NaRhSe2 in R-3m by MACE-MPA-0 (machine-learned potential) => formation energy -0.68 eV/atom
ordered Mg0.6Zn0.4O in Immm, at 4 gigapascals by PET-OMat-S (machine-learned potential) => volume 9.6 Å³/atom
trirutile-type MgBi2O6, uniaxial [001] strain of +1% by PET-OMat-S+D3(BJ) (machine-learned potential) => volume 13.2 Å³/atom
Ge2TeS2Se in Cm by LDA => volume 27.2 Å³/atom
NaAg2InCl6 in R3 by r²SCAN+D3(BJ) => static dielectric constant 8.0
NaSrLaBr6 in P3 by MACE-MPA-0 (machine-learned potential) => elastic constant C44 18.08 GPa, Poisson's ratio (Hill average) 0.304, longitudinal speed of sound in a polycrystal 3.245 km/s, transverse speed of sound in a polycrystal 1.723 km/s, elastic Debye temperature 184.9 K
ordered Sc2Se0.5S2.5 in Pm by PBEsol => volume 21.7 Å³/atom
Cs2RbWF6 in Fm-3m by PBEsol (remark: without LO-TO splitting) => highest zone-center phonon frequency 529 cm-1